Simulation summary

According to DFT-PBE, La2YLuO6 (No. 8) (remark: doubtful: the cell and its end members may not have kept one structure) has an energy of mixing from La3LuO6 and Y3LuO6 in the Cm structure of 12.68 meV/atom.